Calculated properties

| crystal | symmetry | method | remark | refractive index (RI) | double refraction | observed |
|---|---|---|---|---|---|---|
| BaMnO3 | P63mc | revPBE | of the electrons alone, at long wavelengths | 2.33 | 0.739 | - |
| Be<sub>2</sub>SiO<sub>4</sub> | #148 | LDA | of the electrons alone, at long wavelengths | 1.70 | 0.0140 | refractive index = 1.65 (phenacite, at 589 nm, birefringent), size of the birefringence = 0.016 (phenakite, single crystal, at 589 nm) |